Relaxed structures from a DFT study of Zn on Ga's site at the Sb core of the 90° Shockley partial in GaSb (F-43m)

They can include metastable forms and reference structures, such as a clean host or a free molecule. Learned potentials proposed many of the starting structures, and made any amorphous part.

The defect in the dipole's cell (Ga287Sb288Zn), relaxed in r2SCAN:
576
Lattice="21.2393 -21.3152 0.0118 23.7565 21.3152 -0.032 0 0 17.3492" pbc="T T T"
Sb 22.116 -18.206 0.012
Ga 24.593 -17.308 0.011
Sb 24.485 -14.651 0.008
Sb 16.97 -14.637 0.01
Ga 19.478 -13.75 0.011
Ga 26.952 -13.718 0.002
Sb 11.882 -11.093 0.019
Sb 19.442 -11.086 0.009
Sb 26.919 -11.076 0
Ga 21.95 -10.206 0.005
Sb 29.429 -7.563 -0.004
Sb 21.983 -7.545 0.006
Ga 24.49 -6.656 0.002
Ga 31.92 -6.692 0.017
Ga 9.306 -6.619 0.016
Ga 16.982 -6.644 0
Sb 9.214 -3.953 0.017
Sb 24.609 -3.995 0.002
Sb 31.976 -4.046 0.024
Ga 4.148 -3.102 0.017
Ga 19.655 -3.108 0
Ga 27.12 -3.098 -0.003
Sb 20.01 -0.46 0
Ga 1.226 0.45 0.033
Sb 22.861 3.103 -0.003
Sb 38.341 3.066 0.012
Sb 15.521 3.232 -0.001
Ga 25.389 4.006 -0.002
Ga 40.835 4.016 -0.012
Ga 18 4.054 0
Sb 33.1 6.606 0.019
Sb 18.07 6.687 0.006
Sb 25.507 6.665 -0.002
Ga 28.031 7.543 0.004
Ga 35.628 7.526 -0.005
Ga 20.556 7.563 -0.002
Sb 13.124 10.183 -0.015
Sb 20.578 10.21 0.003
Sb 28.067 10.21 -0.001
Ga 15.609 11.051 0.028
Ga 23.065 11.107 -0.007
Ga 30.584 11.098 0.012
Sb 23.024 13.765 -0.009
Sb 30.557 13.769 -0.005
Ga 18.052 14.575 -0.016
Ga 25.517 14.656 -0.012
Sb 25.408 17.315 -0.019
Ga 20.396 18.183 -0.017
Sb 3.769 -0.446 0.098
Ga 8.597 0.432 0.078
Ga 33.103 3.912 0.095
Sb 15.578 13.687 0.073
Ga 34.477 -3.222 0.18
Ga 14.95 0.672 0.337
Sb 34.94 -0.654 0.722
Ga 12.66 0.661 1.338
Sb 37.607 -0.663 1.894
Sb 13.229 -3.858 2.003
Sb 11.878 3.152 2.024
Sb 30.627 -11.098 2.145
Ga 13.174 -6.548 2.094
Ga 15.857 -3.045 2.142
Sb 31.162 -0.512 2.129
Ga 26.281 0.455 2.092
Ga 42.503 0.469 2.14
Ga 7.031 4.056 2.121
Ga 14.291 4.145 2.133
Ga 9.417 7.59 2.099
Sb 21.648 17.291 2.15
Ga 24.118 18.194 2.147
Sb 18.381 -18.193 2.177
Ga 20.87 -17.295 2.181
Sb 20.747 -14.641 2.176
Sb 28.188 -14.621 2.153
Ga 15.656 -13.785 2.178
Ga 23.239 -13.757 2.173
Sb 15.654 -11.098 2.17
Sb 23.197 -11.101 2.17
Ga 33.127 -10.282 2.161
Ga 10.624 -10.162 2.192
Ga 18.175 -10.203 2.179
Ga 25.686 -10.205 2.171
Sb 33.112 -7.658 2.166
Sb 25.712 -7.554 2.169
Sb 10.636 -7.463 2.18
Sb 18.212 -7.531 2.186
Ga 20.739 -6.656 2.177
Ga 28.205 -6.675 2.161
Sb 5.455 -3.967 2.194
Sb 20.865 -3.993 2.184
Sb 28.301 -4.024 2.162
Ga 37.988 -3.272 2.168
Ga 23.393 -3.094 2.168
Ga 30.785 -3.135 2.184
Ga 7.964 -3.022 2.229
Sb 16.412 -0.429 2.243
Sb 23.728 -0.444 2.15
Ga 18.904 0.446 2.202
Ga 5.08 0.458 2.248
Sb 4.593 3.102 2.169
Sb 19.154 3.102 2.172
Sb 26.649 3.102 2.152
Ga 36.9 3.876 2.166
Ga 21.651 3.998 2.169
Ga 29.227 3.957 2.161
Sb 29.304 6.636 2.163
Sb 36.894 6.582 2.154
Sb 21.769 6.655 2.167
Sb 14.353 6.755 2.17
Ga 31.849 7.504 2.204
Ga 16.85 7.559 2.175
Ga 24.268 7.559 2.166
Sb 16.855 10.192 2.189
Sb 24.308 10.22 2.165
Sb 31.87 10.201 2.177
Ga 19.332 11.087 2.171
Ga 26.814 11.113 2.165
Sb 19.289 13.733 2.169
Sb 26.789 13.778 2.16
Ga 21.763 14.636 2.16
Ga 29.297 14.682 2.166
Sb 23.769 20.854 2.157
Ga 35.582 -6.792 2.279
Sb 34.317 2.981 2.281
Sb 35.537 -4.163 2.386
Sb 7.671 -0.358 2.414
Zn 33.557 0.472 2.647
Sb 12.67 -0.378 3.87
Ga 12.077 -2.974 4.226
Sb 41.21 -0.462 4.243
Ga 29.881 0.424 4.212
Ga 38.624 0.444 4.176
Ga 10.675 4.105 4.223
Sb 22.124 -18.203 4.348
Sb 16.965 -14.652 4.34
Sb 24.478 -14.655 4.342
Ga 19.475 -13.762 4.343
Ga 26.957 -13.767 4.336
Sb 19.444 -11.1 4.341
Sb 26.905 -11.121 4.335
Ga 29.388 -10.251 4.32
Ga 14.393 -10.156 4.329
Ga 21.951 -10.216 4.339
Sb 21.987 -7.556 4.338
Sb 29.381 -7.62 4.329
Sb 14.411 -7.462 4.303
Ga 31.881 -6.839 4.334
Ga 24.489 -6.657 4.335
Sb 31.877 -4.226 4.325
Sb 24.609 -4.002 4.332
Ga 19.621 -3.085 4.348
Ga 27.114 -3.108 4.325
Sb 27.385 -0.455 4.302
Ga 1.244 0.459 4.326
Sb 15.441 3.101 4.277
Sb 22.876 3.103 4.333
Sb 38.306 3.095 4.307
Sb 8.204 3.226 4.323
Ga 17.928 3.983 4.334
Ga 25.405 4.001 4.321
Ga 40.827 4 4.304
Sb 18.039 6.637 4.342
Sb 10.655 6.734 4.253
Sb 25.523 6.668 4.327
Ga 20.529 7.53 4.334
Ga 35.629 7.51 4.331
Ga 13.13 7.599 4.337
Ga 28.048 7.557 4.325
Sb 13.118 10.222 4.341
Sb 20.563 10.183 4.333
Sb 28.092 10.233 4.327
Ga 23.05 11.091 4.334
Ga 30.614 11.144 4.336
Sb 23.012 13.749 4.329
Sb 30.622 13.834 4.328
Ga 18.051 14.597 4.347
Ga 25.503 14.641 4.325
Sb 25.385 17.299 4.317
Ga 20.402 18.203 4.312
Ga 24.601 -17.304 4.35
Sb 11.883 -11.104 4.354
Ga 16.957 -6.607 4.352
Ga 9.389 -6.499 4.357
Sb 39.21 -4.072 4.359
Sb 17.047 -3.934 4.362
Sb 9.412 -3.787 4.358
Ga 4.115 -3.116 4.35
Sb 3.754 -0.457 4.351
Sb 19.991 -0.439 4.422
Ga 15.155 0.429 4.391
Ga 22.541 0.452 4.358
Sb 30.458 3.046 4.35
Ga 33.088 3.894 4.434
Sb 33.095 6.594 4.406
Ga 15.62 11.035 4.366
Sb 15.599 13.661 4.404
Ga 34.275 -3.247 4.565
Ga 8.787 0.659 4.685
Sb 33.774 -0.661 5.063
Ga 11.071 0.649 5.691
Sb 31.138 -0.675 6.26
Sb 37.65 -0.504 6.425
Ga 42.484 0.454 6.412
Sb 11.823 3.138 6.371
Ga 9.428 7.574 6.442
Sb 18.354 -18.205 6.509
Ga 20.851 -17.309 6.515
Sb 20.735 -14.651 6.516
Sb 28.186 -14.612 6.521
Ga 23.231 -13.769 6.514
Ga 15.698 -13.746 6.508
Sb 15.672 -11.073 6.493
Sb 23.187 -11.111 6.512
Sb 30.63 -11.104 6.486
Ga 33.118 -10.25 6.521
Ga 10.624 -10.167 6.522
Ga 18.192 -10.197 6.507
Ga 25.676 -10.221 6.502
Sb 25.695 -7.571 6.506
Sb 33.109 -7.625 6.529
Sb 10.634 -7.47 6.522
Sb 18.228 -7.534 6.503
Ga 20.752 -6.658 6.505
Ga 28.188 -6.711 6.5
Ga 13.169 -6.552 6.492
Sb 28.251 -4.069 6.503
Sb 5.429 -4.001 6.509
Sb 20.878 -3.999 6.502
Sb 13.217 -3.86 6.48
Ga 30.74 -3.274 6.478
Ga 37.955 -3.167 6.507
Ga 23.405 -3.101 6.503
Ga 7.926 -3.048 6.506
Sb 23.753 -0.453 6.516
Ga 26.263 0.474 6.491
Sb 4.593 3.116 6.509
Sb 19.13 3.091 6.507
Sb 26.629 3.117 6.501
Ga 14.308 4.003 6.463
Ga 21.642 3.985 6.497
Ga 29.187 3.994 6.482
Ga 37.033 3.979 6.521
Ga 7.043 4.068 6.519
Sb 21.763 6.647 6.502
Sb 14.332 6.653 6.484
Sb 29.288 6.663 6.503
Sb 36.947 6.651 6.498
Ga 16.819 7.524 6.51
Ga 24.267 7.543 6.496
Ga 31.823 7.546 6.537
Sb 16.843 10.166 6.531
Sb 24.305 10.205 6.498
Sb 31.861 10.228 6.515
Ga 19.328 11.057 6.503
Ga 26.811 11.094 6.496
Sb 19.298 13.703 6.499
Sb 26.778 13.758 6.492
Ga 21.762 14.642 6.495
Ga 29.283 14.653 6.49
Sb 21.653 17.302 6.485
Ga 24.125 18.206 6.486
Sb 23.795 20.869 6.461
Ga 35.598 -6.802 6.582
Sb 35.562 -4.176 6.647
Ga 15.811 -3.006 6.554
Sb 7.335 -0.432 6.612
Ga 18.677 0.45 6.581
Ga 4.855 0.454 6.555
Sb 34.519 3.047 6.63
Sb 16.073 -0.347 6.737
Ga 35.207 0.458 6.952
Sb 11.067 -0.411 8.203
Ga 30.143 0.44 8.537
Ga 38.896 0.43 8.541
Sb 14.444 -7.515 8.639
Ga 11.715 -3.005 8.552
Sb 27.552 -0.456 8.597
Sb 41.382 -0.468 8.621
Sb 30.478 3.086 8.634
Ga 10.689 4.085 8.558
Sb 10.647 6.713 8.609
Ga 13.134 7.554 8.649
Sb 22.116 -18.206 8.685
Ga 24.593 -17.308 8.685
Sb 24.485 -14.651 8.682
Sb 16.969 -14.639 8.683
Ga 19.478 -13.751 8.686
Ga 26.953 -13.718 8.677
Sb 11.881 -11.098 8.694
Sb 19.441 -11.087 8.683
Sb 26.919 -11.076 8.674
Ga 14.403 -10.194 8.667
Ga 21.95 -10.206 8.68
Ga 29.412 -10.208 8.655
Sb 29.428 -7.563 8.669
Sb 21.983 -7.545 8.681
Ga 24.491 -6.656 8.677
Ga 31.921 -6.7 8.691
Ga 9.305 -6.62 8.691
Ga 16.981 -6.646 8.674
Sb 31.967 -4.05 8.69
Sb 39.204 -4.102 8.651
Sb 9.213 -3.953 8.692
Sb 17.104 -3.984 8.669
Sb 24.61 -3.994 8.678
Ga 4.148 -3.102 8.691
Ga 19.655 -3.108 8.675
Ga 27.122 -3.098 8.668
Sb 20.01 -0.46 8.676
Ga 1.227 0.45 8.704
Ga 22.525 0.455 8.659
Sb 8.268 3.11 8.658
Sb 22.862 3.103 8.671
Sb 38.346 3.059 8.676
Sb 15.521 3.232 8.674
Ga 33.082 3.904 8.735
Ga 25.389 4.007 8.668
Ga 40.84 4.015 8.662
Ga 18 4.054 8.675
Sb 33.098 6.601 8.696
Sb 18.071 6.687 8.679
Sb 25.506 6.666 8.672
Ga 28.03 7.542 8.674
Ga 35.627 7.519 8.665
Ga 20.556 7.563 8.671
Sb 13.125 10.181 8.658
Sb 20.578 10.21 8.676
Sb 28.067 10.209 8.673
Ga 15.611 11.043 8.701
Ga 23.065 11.107 8.667
Ga 30.583 11.098 8.686
Sb 15.583 13.678 8.743
Sb 23.024 13.764 8.663
Sb 30.556 13.77 8.67
Ga 18.054 14.573 8.659
Ga 25.517 14.655 8.662
Sb 25.408 17.314 8.654
Ga 20.399 18.181 8.656
Sb 3.769 -0.446 8.771
Ga 8.597 0.432 8.753
Ga 34.471 -3.263 8.865
Ga 14.949 0.672 9.011
Sb 34.992 -0.685 9.385
Ga 12.659 0.661 10.012
Sb 37.633 -0.661 10.593
Sb 13.228 -3.859 10.678
Sb 11.878 3.152 10.698
Sb 28.188 -14.621 10.827
Ga 23.241 -13.755 10.847
Sb 15.649 -11.107 10.845
Sb 23.199 -11.099 10.845
Sb 30.627 -11.099 10.82
Ga 33.128 -10.287 10.835
Ga 25.689 -10.202 10.846
Sb 33.114 -7.662 10.841
Sb 25.715 -7.551 10.844
Ga 28.21 -6.672 10.836
Ga 13.173 -6.549 10.769
Sb 28.304 -4.016 10.838
Ga 38.004 -3.277 10.844
Ga 23.392 -3.095 10.843
Ga 15.856 -3.046 10.816
Sb 31.104 -0.499 10.797
Sb 23.729 -0.444 10.826
Ga 26.282 0.457 10.767
Ga 42.511 0.47 10.809
Sb 4.593 3.102 10.843
Sb 19.154 3.102 10.847
Sb 26.643 3.104 10.827
Ga 36.931 3.853 10.84
Ga 21.652 3.998 10.843
Ga 29.218 3.961 10.834
Ga 7.031 4.055 10.795
Ga 14.291 4.144 10.807
Sb 29.3 6.638 10.837
Sb 36.882 6.565 10.829
Sb 21.768 6.655 10.841
Sb 14.353 6.755 10.844
Ga 9.418 7.588 10.773
Ga 16.851 7.556 10.849
Ga 24.268 7.559 10.841
Sb 24.308 10.22 10.84
Ga 19.334 11.085 10.845
Ga 26.814 11.112 10.839
Sb 19.291 13.732 10.843
Sb 26.789 13.778 10.835
Ga 21.766 14.634 10.834
Ga 29.296 14.683 10.841
Sb 21.652 17.288 10.823
Ga 24.121 18.193 10.821
Sb 23.775 20.853 10.829
Sb 18.385 -18.193 10.851
Ga 20.874 -17.294 10.855
Sb 20.748 -14.64 10.851
Ga 15.653 -13.797 10.853
Ga 10.623 -10.164 10.867
Ga 18.172 -10.209 10.854
Sb 10.635 -7.465 10.854
Sb 18.21 -7.534 10.861
Ga 20.738 -6.658 10.852
Sb 5.455 -3.966 10.869
Sb 20.865 -3.994 10.859
Ga 30.801 -3.157 10.863
Ga 7.964 -3.021 10.904
Sb 16.41 -0.43 10.917
Ga 18.903 0.447 10.876
Ga 5.081 0.458 10.922
Ga 31.845 7.501 10.879
Sb 16.857 10.188 10.864
Sb 31.869 10.199 10.853
Ga 35.59 -6.816 10.952
Sb 34.286 3.006 10.966
Sb 35.559 -4.187 11.055
Sb 7.671 -0.358 11.088
Ga 33.551 0.437 11.298
Sb 12.669 -0.378 12.544
Ga 12.076 -2.974 12.9
Sb 41.232 -0.465 12.916
Ga 29.879 0.441 12.924
Ga 38.658 0.449 12.873
Ga 10.674 4.104 12.897
Sb 10.655 6.734 12.928
Sb 22.125 -18.202 13.023
Ga 24.601 -17.304 13.025
Sb 16.967 -14.652 13.016
Sb 24.478 -14.654 13.017
Ga 19.477 -13.761 13.017
Ga 26.957 -13.767 13.011
Sb 11.881 -11.108 13.028
Sb 19.445 -11.099 13.016
Sb 26.905 -11.121 13.01
Ga 29.388 -10.252 12.995
Ga 14.392 -10.16 13.003
Ga 21.953 -10.215 13.014
Sb 21.988 -7.555 13.013
Sb 29.382 -7.62 13.005
Sb 14.41 -7.465 12.977
Ga 31.883 -6.847 13.01
Ga 24.491 -6.656 13.01
Ga 16.956 -6.608 13.026
Ga 9.388 -6.499 13.031
Sb 31.88 -4.232 13.01
Sb 39.218 -4.075 13.038
Sb 24.611 -4 13.007
Sb 17.046 -3.935 13.037
Sb 9.412 -3.787 13.033
Ga 4.115 -3.116 13.025
Ga 19.619 -3.086 13.023
Ga 27.117 -3.108 13.005
Sb 3.756 -0.456 13.025
Sb 27.386 -0.453 12.978
Ga 1.247 0.459 13
Ga 22.539 0.453 13.032
Sb 15.441 3.101 12.952
Sb 22.875 3.104 13.008
Sb 30.441 3.06 13.035
Sb 38.318 3.093 12.994
Sb 8.204 3.226 12.998
Ga 17.928 3.983 13.009
Ga 25.404 4.003 13
Ga 40.838 4.003 12.98
Sb 18.039 6.637 13.018
Sb 25.521 6.669 13.003
Ga 20.529 7.53 13.009
Ga 35.628 7.504 13.01
Ga 13.13 7.598 13.011
Ga 28.046 7.556 13.003
Sb 13.119 10.22 13.016
Sb 20.563 10.183 13.009
Sb 28.092 10.232 13.002
Ga 15.622 11.028 13.041
Ga 23.05 11.091 13.009
Ga 30.613 11.145 13.01
Sb 23.013 13.748 13.004
Sb 30.621 13.835 13.001
Ga 18.056 14.593 13.021
Ga 25.504 14.64 13
Sb 25.385 17.298 12.992
Ga 20.41 18.198 12.987
Sb 19.988 -0.439 13.096
Ga 15.154 0.429 13.066
Sb 33.093 6.59 13.081
Sb 15.605 13.654 13.082
Ga 34.291 -3.289 13.222
Ga 33.067 3.89 13.15
Ga 8.786 0.659 13.36
Sb 33.802 -0.696 13.752
Ga 11.07 0.648 14.366
Sb 31.15 -0.668 14.953
Sb 11.822 3.137 15.046
Sb 37.667 -0.505 15.098
Ga 42.493 0.456 15.092
Ga 14.308 4.003 15.137
Ga 9.428 7.574 15.116
Sb 23.8 20.869 15.136
Sb 18.356 -18.204 15.187
Ga 20.853 -17.308 15.19
Sb 20.736 -14.65 15.191
Sb 28.186 -14.612 15.196
Ga 23.232 -13.768 15.188
Ga 15.699 -13.746 15.185
Sb 15.672 -11.073 15.168
Sb 23.188 -11.11 15.186
Sb 30.63 -11.104 15.161
Ga 33.118 -10.251 15.196
Ga 10.624 -10.167 15.196
Ga 18.192 -10.197 15.182
Ga 25.678 -10.219 15.177
Sb 25.697 -7.57 15.181
Sb 33.109 -7.626 15.206
Sb 10.634 -7.47 15.196
Sb 18.228 -7.534 15.177
Ga 20.752 -6.658 15.18
Ga 28.191 -6.709 15.177
Ga 13.169 -6.552 15.166
Sb 28.256 -4.066 15.181
Sb 5.429 -4 15.184
Sb 20.878 -3.999 15.175
Sb 13.216 -3.86 15.154
Ga 30.749 -3.271 15.165
Ga 37.959 -3.168 15.182
Ga 23.405 -3.101 15.177
Ga 7.925 -3.048 15.181
Ga 15.81 -3.006 15.228
Sb 23.751 -0.453 15.188
Ga 4.854 0.454 15.231
Ga 26.26 0.474 15.169
Sb 4.593 3.116 15.184
Sb 19.13 3.091 15.182
Sb 26.627 3.118 15.179
Ga 21.642 3.985 15.173
Ga 29.185 3.994 15.184
Ga 37.033 3.979 15.202
Ga 7.042 4.068 15.194
Sb 21.762 6.647 15.177
Sb 14.332 6.653 15.16
Sb 29.288 6.663 15.182
Sb 36.947 6.652 15.177
Ga 16.819 7.524 15.186
Ga 24.267 7.544 15.172
Ga 31.823 7.546 15.216
Sb 16.843 10.166 15.21
Sb 24.305 10.206 15.174
Sb 31.861 10.228 15.187
Ga 19.328 11.056 15.178
Ga 26.811 11.094 15.172
Sb 19.299 13.702 15.176
Sb 26.777 13.758 15.167
Ga 21.763 14.642 15.171
Ga 29.283 14.654 15.165
Sb 21.654 17.301 15.163
Ga 24.127 18.205 15.162
Ga 35.598 -6.803 15.254
Sb 35.566 -4.177 15.326
Sb 7.334 -0.432 15.287
Ga 18.676 0.45 15.256
Sb 34.52 3.045 15.317
Sb 16.073 -0.347 15.411
Ga 35.24 0.462 15.649
Sb 11.068 -0.411 16.878
Ga 11.716 -3.005 17.226
Ga 38.898 0.437 17.222
Ga 10.689 4.086 17.233
Ga 14.404 -10.191 17.342
Ga 29.412 -10.207 17.33
Sb 14.444 -7.512 17.313
Sb 39.2 -4.101 17.331
Sb 17.104 -3.983 17.343
Sb 27.549 -0.459 17.268
Sb 41.383 -0.466 17.296
Ga 30.14 0.428 17.264
Ga 22.524 0.455 17.333
Sb 8.268 3.11 17.333
Sb 30.494 3.077 17.318
Sb 10.647 6.713 17.284
Ga 13.134 7.555 17.324
